DFT results

amorphous InGaZnO4 cooled from the melt at 270 K/ps, Zn atom (bonded to 4 O; 3.55 Å from the defect) at an O vacancy holding two H (charge +2; as one H on metal and a hydroxyl; the missing O was bonded to 2 In and 1 Ga; nearest metals Ga at 1.8 Å, In at 2.4 Å, Zn at 2.9 Å, In at 3.0 Å and In at 3.7 Å) | LAK on r2SCAN geometries (remark: such values missed their lab check; a learned potential made the glass) | quadrupole coupling C_Q of ⁶⁷Zn 29.1 MHz
α-cristobalite SiO2(101) with 2.4 OSiMe3 and 2.4 OH per nm², F atom (in F3Si; bonded to Si; one of 3 alike) of reacted SiF4 (split into CH3F3Si (with CH3 from the slab, with no bond to the surface) and F (on Si)), coverage 0.61 per nm² | HSE06 ΔSCF on r2SCAN+rVV10 geometries (remark: not checked against measurements; one of several forms of this termination; other products may be lower) | core-level F 1s binding-energy shift (relative to F bonded to Si in gaseous SiF4) -2.32 eV